Calculated properties

The band of the Si-Si stretch of Si bonded to C, two Cl and Si (mixed with the symmetric Si-Cl stretch of Cl bonded to Si; motion of the slab's own bonds; one mode per cell) at the reacting site after the step Si-H* + Si(nPr)Cl3 → Si-Si(nPr)Cl2* + HCl on (2×1)-reconstructed Si(100) surface with each dimer atom capped by a single H (1.2 nm² cell) was studied in r2SCAN+rVV10 (remark: the product may have lower forms), where its average interatomic distance in the bonds that stretch equals 2.340 Å, its longitudinal Cartesian force constant between the bonded atoms equals 9.1 eV/Å² and its assigned motion's contribution to the vibrational band equals 29 %.

The band of the antisymmetric Hf-Cl stretch of Cl bonded to Hf (mixed with the torsion of OH bonded to Si; one mode per cell) at the reacting site before the step O-HfCl3* + N2H4 → O-HfCl2(NHNH2)* + HCl (earlier: HfCl4 binds at O-H and loses Cl as HCl) on hydroxylated (101) face of α-cristobalite SiO2 with 4.9 OH nm⁻² present as single silanols (1.6 nm² cell) was studied in r2SCAN+rVV10, where its average interatomic distance in the bonds that stretch equals 2.369 Å and its longitudinal Cartesian force constant between the bonded atoms equals 11.9 eV/Å².